{"compound": "Pt₂Ta(110) surface", "space_group": "I4/mmm", "system": "film 11.9 angstroms in thickness", "method": "DFT-r2SCAN", "mean distance to the nearest neighbour [Å]": 2.689, "distance between the film's outermost nuclei [Å]": 9.467, "shortest distance between two atoms [Å]": 2.675}